Computed values

## LaGaSi (Pmmm)
HSE06 results
calculated band gap: 0.00 eV

## Ti2MoNi (Cmmm)
HISS results
density of states within about 0.4 eV of the Fermi level: 0.567 states/eV per atom

## MgZn3Se2Te2 (P3m1), biaxially strained by -1.2% in the (0001) plane
evGW@r2SCAN results
calculated smallest direct gap: 2.282 eV

## Hf2TiCoV4Ge4 (Amm2), at 15 GPa
SG4 results
volume: 14.0 Å³ per atom

## silicon monophosphide (R3m)
RPA@r2SCAN results
formation energy: -0.17 eV per atom
measured: SiP (Cmc21): formation enthalpy -61.9 kJ/mol (298 K)

## Ba2AgP (R3m)
SCAN results
calculated smallest direct gap: 1.131 eV

## YZnNiGe2 (I-4m2)
WC results
density of states within about 0.2 eV of the Fermi level: 0.232 states/eV per atom

## Sc5C (R-3m)
SG4 results
density of states within about 0.2 eV of the Fermi level: 1.409 states/eV per atom

## V3Te (Pm-3n)
LDA results
bulk modulus: 207 GPa

## SrCaPd2O6 (Amm2)
mBEEF results
volume: 11.9 Å³ per atom

## α-MgCl2 (R-3m), +3.6% shear strain between [1-100] and [11-20]
SOGGA11-X results
calculated band gap: 8.88 eV
measured: unstrained MgCl2 (R-3m): band gap 9.2 eV

## NaTbO2 (I41/amd), biaxially strained by +0.5% in the (001) plane
r2SCAN results
remark: without LO-TO splitting
highest zone-center phonon: 414 cm⁻¹